Simulation summary

- orthorhombic Mo2N (dimolybdenum nitride) (Pmmn): r²SCAN λep 0.437, electronic MFP λe (T = 300 K) 5.567 nm
- Li2AlBSe4 (I-4): SOGGA11 (remark: doubtful: it includes the strain energy of another functional's geometry) formation energy from the elements -0.73 eV per atom
- orthorhombic WRuAl2 (Ama2), lattice parameters set to WRuIr2 values: HSE03+SOC (remark: doubtful) density of states within about 0.2 eV of the Fermi energy 0.414 states/eV per atom
- rhombohedral Sr2AgAs (R-3m): r²SCAN cell volume per atom 34.2 Å³/atom
- trigonal NaIrS2 (P3m1): HSE06 theoretical band gap 2.13 eV
- monoclinic ordered ScOI0.25Br0.75 (Cm): rVV10 formation energy from the elements -2.95 eV per atom
- PdTe2 (P-3m1): PET-OMAD-S (machine-learned potential) G_VRH 28.11 GPa, VRH-averaged elastic modulus E 75.04 GPa, elastic constant C11 130.9 GPa, elastic constant C12 52.82 GPa, elastic constant C13 58.14 GPa, elastic constant C33 91.02 GPa
- trigonal NaInSnF6 (P312), biaxial ε∥ = +0.5%, (0001) plane: SevenNet-0 (machine-learned potential) energy relative to the unstrained structure 0.133 meV per atom, average of the two in-plane principal stresses (tension taken as positive) 0.228 GPa
- trigonal ZnCd5Te6 (P31m): GW (G₀W₀@r2SCAN) theoretical band gap 1.76 eV
- rhombohedral RbRhTe2 (R-3m): HSE06 cell volume per atom 29.2 Å³/atom
- rhombohedral RbLi2Sb (R3m): GGA-PBEsol cell volume per atom 31.6 Å³/atom
- trigonal VTi2SiC4 (P3m1), -1% uniaxial strain parallel to [11-20]: r2SCAN+rVV10 density of states within about 0.2 eV of the Fermi energy 0.315 states/eV per atom
- tetragonal ordered Sn0.5Ge0.5O2 (I-4m2): AM05 theoretical band gap 1.38 eV
- Ge4TeSe3 (R3m): GGA-PBEsol G_VRH 29.13 GPa, VRH-averaged elastic modulus E 71.57 GPa, elastic constant C11 104.1 GPa, elastic constant C12 24.05 GPa, elastic constant C13 28.13 GPa, elastic constant C33 49.09 GPa
- trigonal KInMoWO8 (P3m1): r²SCAN maximum phonon frequency at Γ (simulation cell) 1014 1/cm, mixing enthalpy with respect to P-3m1 KInMo2O8 and P-3m1 KInW2O8 0.110 meV per atom
- rhombohedral Ra2LaSbO6 (R-3): B1WC theoretical band gap 5.33 eV
- CaCu2C2 (Fddd), on the lattice of CaRu2C2: r2SCAN+SOC density of states within about 0.2 eV of the Fermi energy 0.547 states/eV per atom
- tetragonal Mg2Y3Li (P4/mmm): GGA-PBEsol density of states within about 0.2 eV of the Fermi energy 1.149 states/eV per atom, G_VRH 22.95 GPa, VRH-averaged elastic modulus E 57.56 GPa, elastic constant C11 54.29 GPa, elastic constant C12 32.81 GPa, elastic constant C13 30.66 GPa
- trigonal Na2ThP2 (P-3m1), +4.5% strain along the [0001] axis, no transverse cell relaxation: r²SCAN static dielectric constant κ 21.4
- hexagonal YPd2Al3 (P6/mmm), biaxial ε∥ = -1.5%, (10-10) plane: PET-OMat-S (machine-learned potential) (remark: without LO-TO splitting) highest optical phonon frequency at Γ 446 1/cm
- Al8As3N5 (I-4m2): PET-OMat-S (machine-learned potential) G_VRH 49.91 GPa, VRH-averaged elastic modulus E 131.1 GPa, maximum phonon frequency at Γ (simulation cell) 589.3 1/cm, mixing enthalpy with respect to F-43m AlAs and F-43m AlN 403.8 meV per atom, isotropic Poisson ratio (VRH) 0.314, Vickers hardness (empirical model) 7.536 GPa
- orthorhombic ordered Ge0.3Si0.7 (Imm2): PET-MAD-S 1.6 (machine-learned potential) Debye characteristic temperature from elastic data 472.3 K
- Mg2Hg4Se3S3 (P1): HSE06 cell volume per atom 26.5 Å³/atom
- SnPtS2Se2 (P2/m): r2SCAN+D3(BJ) cell volume per atom 22.6 Å³/atom
- rhombohedral NaLiTiTeO6 (R3): r2SCAN+D3(BJ)-ATM mh* (harmonic average over directions) 3.701 m_e, maximum phonon frequency at Γ (simulation cell) 715.3 1/cm, mixing enthalpy with respect to R3 Na2TiTeO6 and R3 Li2TiTeO6 5.419 meV per atom
- tetragonal ReAlSn (I4mm): r²SCAN CBM effective mass 0.40 m_e
- tetragonal Nb8Mn (I4/mmm): GGA-PBEsol (remark: without LO-TO splitting) highest optical phonon frequency at Γ 229 1/cm
- Sc2InAlN4 (Cmmm): PET-OMAD-S+D3(BJ) (machine-learned potential) (remark: without LO-TO splitting) highest optical phonon frequency at Γ 661 1/cm
- tetragonal CrFePt2 (I-4m2): PET-OMat-S (machine-learned potential) elastic constant C44 156.4 GPa, isotropic Poisson ratio (VRH) 0.242, longitudinal wave velocity of the polycrystalline aggregate 4.788 km/s, polycrystalline transverse sound velocity 2.792 km/s, Debye characteristic temperature from elastic data 389.3 K
- MgSiO3 (Ibam): TASK CBM effective mass 0.53 m_e
- Ti2VIr2CuGa2 (P-4m2): GGA-PBEsol magnetization M 0.23 Bohr magnetons per atom
- trigonal Fr3HCl2 (P-3m1): r²SCAN static dielectric constant κ 6.9